Simulation summary

gaseous RuI3, name: ruthenium triiodide
functional: B2GP-PLYP-D3(BJ)//ωB97X-D3(BJ)
E(sextet) − E(quartet): 0.22 eV
electronic energy of the S = 1/2 state relative to the S = 3/2 state: 0.28 eV

antipolar orthorhombic ZrO$_2$ (Pbca) with 3.12 cat.% Ga, 3.12 cat.% Sc and charge-compensating oxygen vacancies (1.56% of O sites), stress-free, Zr$_{30}$GaScO$_{63}$ SQS supercell, one configuration
functional: r2SCAN
remark: not checked against measurements
relative energy (polar Pca2_1 phase = 0): -3.6 meV per formula unit

gaseous GaMe2(NEt2), name: (diethylamido)dimethylgallium
functional: ωB97M-V//ωB97X-D3(BJ)
cation relaxation energy (E$_{relaxed}$ − E$_{neutral}$ geometry): -0.42 eV

isolated neutral Se–Nb diatomic system, lowest-lying electronic state obtained
functional: scalar-relativistic r2SCAN
E(HOMO) at a distance of 0.3 Å: -3.82 eV
E(HOMO) at a distance of 0.35 Å: -4.41 eV
E(HOMO) at a distance of 0.4 Å: -4.49 eV
E(HOMO) at a distance of 0.45 Å: -4.83 eV
E(HOMO) at a distance of 0.5 Å: -3.31 eV
E(HOMO) at a distance of 0.6 Å: -3.33 eV

a-InGaZnO$_4$ at a low density of 5.24 g/cm³, O atom (bonded to 1 In and 2 Ga; 3.15 Å from the defect) at an O vacancy (charge +2; the missing O was bonded to 1 In, 1 Ga and 1 Zn; nearest metals In at 2.2 Å, Zn at 2.2 Å, Ga at 2.8 Å, Zn at 3.1 Å and In at 3.5 Å)
functional: r2SCAN
remark: such values missed their lab check; a learned potential made the glass; includes a lasting rearrangement of the glass
C_Q(¹⁷O): 6.53 MHz
electric field gradient asymmetry parameter: 0.74

loss of one N atom from adsorbed CCN to the surface, forming C2* and N*, on Si-terminated NbSi$_2$(10$\bar{1}$2)
functional: rev-vdW-DF2
remark: this method missed its lab check; the surface itself rearranges
intrinsic activation energy of the surface step, from the adsorbed reactant: 1.14 eV

Ta in Im$\bar{3}$m, copper replacing tantalum at the pure screw (1/2)⟨111⟩ dislocation, slip vector 1/2⟨111⟩, line sense along ⟨111⟩, one defect per 8.5 Å of dislocation length
functional: RPBE on PBEsol geometries
remark: the same calculation in r2SCAN missed its lab check
binding energy to the dislocation (positive = attractive): 0.25 eV

isolated neutral Mg–S diatomic system, most stable electronic state found within the spin-unrestricted approach
functional: scalar-relativistic ωB97M-V
remark: unlike r2SCAN's
net number of unpaired electrons at 0.125 Å: 2
net number of unpaired electrons at 0.15 Å: 2
net number of unpaired electrons at 0.3 Å: 2